ωB97M-V/C-PCM//B3LYP-D4 run on aqueous reaction of water with the SiO2 model cluster SiF3-OSiH3 that breaks the Si–O bond, associative mechanism, in pure water, 4 extra water molecules treated explicitly (remark: this method missed its lab check) finished: Gibbs energy barrier at 25 °C (largest rise from the reactants or any minimum reached first) = 39.6 kJ/mol, log10 of the Eyring rate per bond in s⁻¹ (25 °C, in pure water) = 5.9
LC-ωPBE-D3(BJ)/SMD//B3LYP-D4 run on Si–O bond scission in Si(OSiH3)(OH)2-OH, a molecular model of SiO2, via acidic hydrolysis with H3O⁺ in water, associative attack at 1 molar etchant, with 3 more water molecules included explicitly (remark: this method missed its lab check; probably too high, as the hydronium must stay beside the bond) finished: Gibbs energy barrier at 25 °C (largest rise from the reactants or any minimum reached first) = 72.7 kJ/mol, log10 of the Eyring rate per bond in s⁻¹ (25 °C, 1 mol/L of etchant) = 0.1
PBE0-D3(BJ)/SMD//B3LYP-D4 run on the aqueous cleavage of the Si-N bond of Si(OH)3-NHSi(OH)3 (a cluster model of silicon nitride) by water, 3 further explicit waters, in pure water, a second alternative to the lowest path found, associative path (remark: this method missed its lab check; ωB97M-V's Si-N barriers are far below those from measured etch rates) finished: Gibbs energy barrier at 25 °C (largest rise from the reactants or any minimum reached first) = 66.3 kJ/mol
PBE0-D3(BJ)/SMD//B3LYP-D4 run on H3PO4-promoted Si–O bond cleavage by water in the titanium silicate cluster SiF3-OTi(OH)3 in aqueous solution, microsolvated by 3 extra waters, 1 mol/L etchant, associative route, not the most favorable path found (remark: this method missed its lab check; the metal has fewer neighbors than in many solids, so may react far more easily than its film; the metal may hold too few waters; forms with a further bridge, which can be much lower, were left out) finished: Gibbs energy barrier at 25 °C (largest rise from the reactants or any minimum reached first) = 59.8 kJ/mol
ωB97M-V/SMD//B3LYP-D4 run on HF2⁻-induced Si–Si bond breaking in water at SiH-Si underneath the dimer of the H-passivated Si9 cage mimicking Si(100), microsolvated by 3 extra waters, 1 mol/L etchant, associative route, not the most favorable path found (remark: this method missed its lab check; rough, as a constrained structure stands in for a saddle) finished: Gibbs energy barrier at 25 °C (largest rise from the reactants or any minimum reached first) = 106.4 kJ/mol
ωB97M-V/SMD//B3LYP-D4 run on Al–N bond cleavage in Al(NH2)2(NH3)-NHAl(NH2)2(NH3) (a cluster model of AlN) by HCl in aqueous solution, microsolvated by 3 additional H2O, c(preassociated etchant) = 1 mol/L, direct path without an adduct (remark: this method missed its lab check; the metal has fewer neighbors than in many solids, so may react far more easily than its film; the metal may hold too few waters; ωB97M-V's barriers on metals are below measured ones; forms with a further bridge, which can be much lower, were left out) finished: Gibbs energy barrier at 25 °C (largest rise from the reactants or any minimum reached first) = 101.1 kJ/mol, log10 of the Eyring rate per bond in s⁻¹ (25 °C, 1 mol/L of preassociated etchant) = -4.9
ωB97M-V/SMD//B3LYP-D4 run on aqueous hydrolysis of the silicon model compound SiH2(SiH3)-SiH3 at the Si-Si bond, model with 4 extra explicit waters, reacting directly in pure water without forming an adduct (remark: this method missed its lab check) finished: Gibbs energy barrier at 25 °C (largest rise from the reactants or any minimum reached first) = 127.9 kJ/mol, log10 of the Eyring rate per bond in s⁻¹ (25 °C, in pure water) = -9.6
PBE0-D3(BJ)/SMD//B3LYP-D4 run on Zr–O bond scission in Zr(OH)3-OZr(OH)3, a molecular model of ZrO2, via acidic hydrolysis with H3O⁺ in water, 4 extra explicit H2O, [etchant] = 1 M, hydrolysis pathway (remark: this method missed its lab check; the metal has fewer neighbors than in many solids, so may react far more easily than its film; the metal may hold too few waters; ωB97M-V's barriers on metals are below measured ones; forms with a further bridge, which can be much lower, were left out) finished: Gibbs energy barrier at 25 °C (largest rise from the reactants or any minimum reached first) = 46.7 kJ/mol, log10 of the Eyring rate per bond in s⁻¹ (25 °C, 1 mol/L of etchant) = 4.6
ωB97M-V/SMD//B3LYP-D4 run on aqueous cleavage of the Ge-Si bond of Ge(OH)2-Si on an edge of a ten-atom cage cut from silicon and capped with H, as on a (100) face, with Si elsewhere (a cluster model of SiGe) by water, model with 3 extra explicit waters, reacting directly in pure water without forming an adduct (remark: this method missed its lab check; rough, as its top isn't a saddle; ωB97M-V's barriers for Ge and SiGe are far above those from measured etch rates) finished: Gibbs energy barrier at 25 °C (largest rise from the reactants or any minimum reached first) = 130.7 kJ/mol, log10 of the Eyring rate per bond in s⁻¹ (25 °C, in pure water) = -10.1
ωB97M-V/SMD//B3LYP-D4 run on aqueous oxidation of the Ge-Si bond of Ge(OH)2-Si on an edge of a ten-atom cage cut from silicon and capped with H, as on a (100) face, with Si elsewhere (a cluster model of SiGe) by H2O2, reactants plus 3 explicit H2O, etchant conc. 1 M, multistep oxidative route (remark: this method missed its lab check; ωB97M-V's barriers for Ge and SiGe are far above those from measured etch rates) finished: Gibbs energy barrier at 25 °C (largest rise from the reactants or any minimum reached first) = 84.6 kJ/mol, log10 of the Eyring rate per bond in s⁻¹ (25 °C, 1 mol/L of etchant) = -2.0, log10 of the second-order Eyring rate constant per bond in L mol⁻¹ s⁻¹ (25 °C, dilute limit) = -2.0
PBE0-D3(BJ)/SMD//B3LYP-D4 run on aqueous cleavage of the Ge-N bond of Ge(OH)3-NHGeH3 (a cluster model of germanium oxynitride) by H2O2 (keeping its O-O bond), microsolvated by 3 extra waters, 1 mol/L etchant, associative route, not the most favorable path found (remark: this method missed its lab check) finished: Gibbs energy barrier at 25 °C (largest rise from the reactants or any minimum reached first) = 57.0 kJ/mol
r2SCAN-D4/SMD//B3LYP-D4 run on Si–Si oxidation by HO2⁻(aq) in silicon modeled as the SiF3-SiH2OH cluster, reactants plus 3 explicit H2O, etchant conc. 1 M, multistep oxidative route (remark: this method missed its lab check) finished: Gibbs energy barrier at 25 °C (largest rise from the reactants or any minimum reached first, even off the path) = 45.8 kJ/mol, log10 of the Eyring rate per bond in s⁻¹ (25 °C, 1 mol/L of etchant) = 4.8